Formula; Symmetry; System; Functional; Result
AlN; P63mc, #186; N recoil, 192-atom wurtzite supercell at 0 K, primary knock-on atom bound to 4 Al, impulse approx. 3° from [000-1] and 3° from aiming at a bonded neighbour, launch line offset 0.1 Å from the Al atom 1.9 Å ahead; r2SCAN molecular dynamics; "greatest kinetic energy of any other atom (after a recoil of 35.7 eV) 23.9 eV; greatest kinetic energy of any other atom (after a recoil of 42.8 eV) 29.6 eV; greatest kinetic energy of any other atom (after a recoil of 51.4 eV) 36.4 eV; greatest kinetic energy of any other atom (after a recoil of 61.6 eV) 44.6 eV; greatest kinetic energy of any other atom (after a recoil of 74 eV) 54.7 eV; greatest kinetic energy of any other atom (after a recoil of 88.7 eV) 66.8 eV"
SiC; F-43m, #216; C recoil, primary knock-on atom with 4 bonds to silicon, 0 K simulation cell of 184 atoms, launched roughly 3° off [-1-1-1] and 3° from head-on toward a bonded neighbor, launch line passing 0.1 Å from the silicon atom 1.9 Å ahead; r2SCAN molecular dynamics; "greatest kinetic energy of any other atom (after a recoil of 35.7 eV) 21.5 eV; greatest kinetic energy of any other atom (after a recoil of 42.8 eV) 26.7 eV; greatest kinetic energy of any other atom (after a recoil of 46.9 eV) 29.6 eV; greatest kinetic energy of any other atom (after a recoil of 51.4 eV) 33.0 eV"
SiO2; -; O recoil, α-quartz structure, PKA coordinated by 2 Si, 180-atom supercell, T = 0 K, recoil direction ~3° from [11-20] and 22° from the direction to a bonded neighbor, impact parameter 0.3 Å to the O atom 4.9 Å ahead; r2SCAN molecular dynamics; "greatest kinetic energy of any other atom (after a recoil of 35.7 eV) 14.1 eV; greatest kinetic energy of any other atom (after a recoil of 39.1 eV) 15.3 eV; greatest kinetic energy of any other atom (after a recoil of 42.8 eV) 16.5 eV"
Si3N4; -; Si recoil, β-Si3N4 type, site 4-fold coordinated by N, 182-atom simulation cell at 0 K, initial velocity along [-0.23 -0.31 0.54 1], 41° from head-on with a bonded atom, N lying 3.8 Å along the initial line of flight and 0.8 Å off it; r2SCAN molecular dynamics; "greatest kinetic energy of any other atom (after a recoil of 11.9 eV) 1.7 eV; greatest kinetic energy of any other atom (after a recoil of 14.3 eV) 2.0 eV; greatest kinetic energy of any other atom (after a recoil of 17.2 eV) 2.3 eV; greatest kinetic energy of any other atom (after a recoil of 20.6 eV) 3.0 eV; greatest kinetic energy of any other atom (after a recoil of 24.8 eV) 3.6 eV; greatest kinetic energy of any other atom (after a recoil of 29.7 eV) 4.1 eV"
Al2O3; -; Al recoil, corundum structure, PKA coordinated by 6 O, 190-atom supercell, T = 0 K, recoil toward a neighbor about 3° off that bond axis, 3° from the direction to a bonded neighbor, 115° from the c axis, impact parameter 0.1 Å with the O atom 1.9 Å ahead; r2SCAN molecular dynamics; "greatest kinetic energy of any other atom (after a recoil of 11.9 eV) 5.9 eV; greatest kinetic energy of any other atom (after a recoil of 17.2 eV) 9.4 eV; greatest kinetic energy of any other atom (after a recoil of 20.6 eV) 11.8 eV; greatest kinetic energy of any other atom (after a recoil of 24.8 eV) 14.8 eV; greatest kinetic energy of any other atom (after a recoil of 29.7 eV) 18.4 eV; greatest kinetic energy of any other atom (after a recoil of 35.7 eV) 23.0 eV"
C; Fd-3m, #227; C recoil, primary knock-on atom with 4 bonds to carbon, 0 K simulation cell of 184 atoms, launched roughly 3° off [100] and 52° from head-on toward a bonded neighbor, launch line passing 0.2 Å from the carbon atom 3.5 Å ahead; r2SCAN molecular dynamics; greatest kinetic energy of any other atom (after a recoil of 35.7 eV) 2.3 eV
HfO2; -; recoiling O atom, monoclinic baddeleyite structure, axes a < b < c, β = 99°, bonded to 4 Hf, 192-atom cell at 0 K, kicked along [1 0.07 0.37], 61° from pointing at a bonded neighbour, on a line that passes 0.9 Å from the O atom 2.8 Å ahead; r2SCAN molecular dynamics; "greatest kinetic energy of any other atom (after a recoil of 11.9 eV) 1.6 eV; greatest kinetic energy of any other atom (after a recoil of 14.3 eV) 1.9 eV; greatest kinetic energy of any other atom (after a recoil of 17.2 eV) 2.3 eV; greatest kinetic energy of any other atom (after a recoil of 20.6 eV) 1.7 eV; greatest kinetic energy of any other atom (after a recoil of 24.8 eV) 2.1 eV; greatest kinetic energy of any other atom (after a recoil of 27.1 eV) 2.7 eV"
SiGe; F-43m, #216; Ge recoil, coordination 4 Si, 144-atom box, 0 K, recoil angle ≈3° to [110] and 33° to a PKA-to-neighbor bond vector, impact parameter b = 0.2 Å for Ge 3.9 Å ahead; r2SCAN molecular dynamics; "greatest kinetic energy of any other atom (after a recoil of 20.6 eV) 4.7 eV; greatest kinetic energy of any other atom (after a recoil of 24.8 eV) 5.5 eV; greatest kinetic energy of any other atom (after a recoil of 27.1 eV) 6.1 eV; greatest kinetic energy of any other atom (after a recoil of 29.7 eV) 7.3 eV"